Crystal & System & Functional & Remark & Result \\
\hline
InGaZnO$_4$ in a low-density amorphous state at 5.53 g/cm³ & Ga atom (bonded to 4 O; 2.51 Å from the defect) at interstitial H (charge +1; as a hydroxyl; nearest metals Zn at 2.4 Å, Ga at 2.5 Å, Ga at 2.5 Å, In at 2.6 Å and In at 3.0 Å) & LAK on r²SCAN geometries & such values missed their lab check; a learned potential made the glass & ⁷¹Ga QCC (C_Q) -27.1 MHz \\
amorphous In-Ga-Zn oxide (In:Ga:Zn = 2:1:1) & Ga atom (bonded to 4 O; 3.20 Å from the defect) at interstitial H (charge -1; as H on metal; nearest metals In at 1.8 Å, Ga at 2.6 Å, Zn at 2.7 Å, Zn at 2.7 Å and In at 2.7 Å) & r2SCAN & such values missed their lab check; a learned potential made the glass; usually not the lowest form at this charge; includes a lasting rearrangement of the glass; the sign means little, as η is near 1 & ⁷¹Ga QCC (C_Q) 15.6 MHz; EFG asymmetry parameter η 0.96 \\
amorphous indium gallium zinc oxide with an atomic ratio of In:Ga:Zn = 2:2:1 & Ga atom (bonded to 4 O at 1.82 to 1.89 Å) (the lower in coupling of 2 such), pristine, quenched model 4 & r2SCAN & such values missed their lab check; a learned potential made the glass & ⁷¹Ga QCC (C_Q) 9.9 MHz; EFG asymmetry parameter η 0.28 \\
amorphous indium gallium zinc oxide with an atomic ratio of In:Ga:Zn = 1:1:2 & Ga atom (bonded to 4 O; 2.81 Å from the defect) at an O vacancy holding two H (charge +2; as one H on metal and a hydroxyl; the missing O was bonded to 1 In and 3 Zn; nearest metals Zn at 2.0 Å, Zn at 2.0 Å, In at 2.1 Å, Zn at 2.4 Å and Zn at 3.6 Å) & LAK on r²SCAN geometries & such values missed their lab check; a learned potential made the glass & ⁷¹Ga QCC (C_Q) -28.0 MHz \\
amorphous In-Ga oxide (In:Ga = 1:1) & Ga atom (bonded to 4 O at 1.83 to 1.94 Å), defect-free, quenched sample 1 & HSE06 on r²SCAN geometries & such values missed their lab check; a learned potential made the glass & ⁷¹Ga QCC (C_Q) 13.3 MHz \\
amorphous In-Ga-Zn oxide (In:Ga:Zn = 1:2:1) & Ga atom (bonded to 4 O; to 5 O without the defect; 2.76 Å from the defect) at interstitial H (charge +1; as a hydroxyl; nearest metals Ga at 2.4 Å, Ga at 2.4 Å, Ga at 2.7 Å, Ga at 2.8 Å and Ga at 3.2 Å) & HSE06 on r²SCAN geometries & such values missed their lab check; a learned potential made the glass; includes a lasting rearrangement of the glass; the sign means little, as η is near 1 & ⁷¹Ga QCC (C_Q) -16.6 MHz \\
amorphous indium gallium zinc oxide with an atomic ratio of In:Ga:Zn = 2:3:1 & Ga atom (bonded to 4 O at 1.81 to 1.87 Å), pristine, quenched model 2 & LAK on r²SCAN geometries & such values missed their lab check; a learned potential made the glass & ⁷¹Ga QCC (C_Q) 13.3 MHz \\
Ga-Zn-O in the amorphous phase (Ga:Zn at. ratio 5:1) & Ga atom (bonded to 4 O; 2.49 Å from the defect) at an O vacancy (charge 0; the missing O was bonded to 3 Ga; nearest metals Ga at 1.5 Å, Ga at 1.9 Å, Ga at 2.5 Å, Ga at 3.1 Å and Ga at 3.5 Å) & LAK on r²SCAN geometries & such values missed their lab check; a learned potential made the glass & ⁷¹Ga QCC (C_Q) -25.6 MHz \\
amorphous indium gallium zinc oxide with an atomic ratio of In:Ga:Zn = 3:1:2 & Ga atom (bonded to 4 O; 3.53 Å from the defect) at an O vacancy holding one H (charge +1; as H on metal; the missing O was bonded to 2 In, 1 Ga and 1 Zn; nearest metals Zn at 1.8 Å, In at 2.0 Å, In at 2.1 Å, Ga at 2.8 Å and Ga at 3.5 Å) & LAK on r²SCAN geometries & such values missed their lab check; a learned potential made the glass & ⁷¹Ga QCC (C_Q) 18.8 MHz \\
amorphous indium gallium zinc oxide with an atomic ratio of In:Ga:Zn = 1:3:2 & Ga atom (bonded to 4 O; 2.47 Å from the defect) at an O vacancy holding one H (charge -1; as H on metal; the missing O was bonded to 1 In, 1 Ga and 1 Zn; nearest metals Zn at 1.8 Å, In at 2.3 Å, Ga at 2.8 Å, Zn at 3.2 Å and Ga at 3.5 Å) & r2SCAN & such values missed their lab check; a learned potential made the glass; metals trap two of the electrons, and in HSE06 such forms are almost never as stable as charge +1; includes a lasting rearrangement of the glass & ⁷¹Ga QCC (C_Q) 20.7 MHz; EFG asymmetry parameter η 0.84 \\
In-Ga-O in the amorphous phase (In:Ga at. ratio 1:5) & Ga atom (bonded to 4 O; 3.74 Å from the defect) at an O vacancy holding one H (charge -1; as H on metal; the missing O was bonded to 3 Ga; nearest metals Ga at 2.1 Å, Ga at 2.2 Å, Ga at 2.3 Å, Ga at 3.1 Å and Ga at 3.7 Å) & LAK on r²SCAN geometries & such values missed their lab check; a learned potential made the glass; metals trap two of the electrons, and in HSE06 such forms are almost never as stable as charge +1; includes a lasting rearrangement of the glass & ⁷¹Ga QCC (C_Q) -11.8 MHz \\
amorphous Ga2O3 & Ga atom (bonded to 5 O; 3.56 Å from the defect) at an O vacancy holding one H (charge +1; as H on metal; the missing O was bonded to 3 Ga; nearest metals Ga at 1.7 Å, Ga at 1.9 Å, Ga at 2.5 Å, Ga at 3.1 Å and Ga at 3.5 Å) & HSE06 on r²SCAN geometries & such values missed their lab check; a learned potential made the glass & ⁷¹Ga QCC (C_Q) -12.8 MHz \\